Simulation summary

Q: What does PBE give for the (10-10) surface of InAlSe3 (R32) (7.8 Å film)?
A: The EA is 4.66 eV.

Q: What does r2SCAN give for the (0 1 0) surface plane of orthorhombic ZrGeO4 (zirconium germanate) (No. 65) (film 10.0 angstroms in thickness)?
A: The EA is 5.92 eV.

Task: estimate the PBEsol result for a (10-10)-oriented hexagonal InVC2 surface (No. 186) (film 8.9 angstroms in thickness).
Answer: EA 4.89 eV

Task: estimate the PBE result for a (1 0 0)-oriented monoclinic ScGaO3 surface (No. 12) (film 6.3 angstroms in thickness).
Answer: EA 2.97 eV

Q: What does PBEsol give for a (11-20)-oriented rhombohedral Sr2OS surface (No. 166) (film 7.8 angstroms in thickness)?
A: The EA is 1.89 eV.

Task: estimate the HSE06@PBE result for an isolated sheet of monoclinic PdSeO3 (palladium selenite) (No. 11) (layer count 2).
Answer: EA 3.76 eV

Q: What does r²SCAN+D3(BJ) give for an isolated sheet of monoclinic InGaSe2 (No. 8) (layer count 2) (remark: doubtful)?
A: The EA is 3.71 eV.

Task: estimate the HSEsol result for a (11-20)-oriented trigonal Al2PAs surface (No. 156) (film 6.0 angstroms in thickness).
Answer: EA 4.31 eV